Simulation summary

compound & system & theory & H-S distance (breaking bond) [Å] & H-S Mayer bond order (breaking bond) & Mo-S distance (forming bond) [Å] & Mo-S Mayer bond order (forming bond) & H-O distance (forming bond) [Å] & H-O Mayer bond order (forming bond) \\
\hline
transition state for gas-phase addition of H$_2$S to MoO$_2$Cl$_2$ to form MoO(OH)(SH)Cl$_2$ & singlet-state reaction & ωB97X-D3(BJ) & 1.64 & 0.50 & 2.60 & 0.77 & 1.21 & 0.43 \\